rev-vdW-DF2 run on dicobalt hexacarbonyl tert-butylacetylene adsorbed on bare Rh(111), molecular adsorption, coverage 1.01 nm⁻² (remark: at best metastable, as a reacted form is lower in r2SCAN+rVV10) finished: d_min(C_ads-Rh_surf) = 1.94 Å